1. H-passivated Si(100)-2×1 (one H on every dimer atom) after H-to-Cl exchange at an areal density of 1.7 nm⁻², recoil ejection of SiCl from the surface, 10.16 eV of recoil energy imparted along the outward normal to the entire SiCl moiety, attached via 3 Si–Si bonds with its Si lying 1.95 Å beneath the topmost atom, 1.18 nm² simulation cell, 0 K, single run: r2SCAN molecular dynamics SiCl center-of-mass kinetic energy along the surface normal at 9.44 fs 9.16 eV, SiCl center-of-mass kinetic energy along the surface normal at 19.55 fs 6.99 eV, SiCl center-of-mass kinetic energy along the surface normal at 32.52 fs 4.45 eV, SiCl center-of-mass kinetic energy along the surface normal at 47.51 fs 3.01 eV, SiCl center-of-mass kinetic energy along the surface normal at 65.11 fs 2.12 eV, SiCl center-of-mass kinetic energy along the surface normal at 87.11 fs 1.29 eV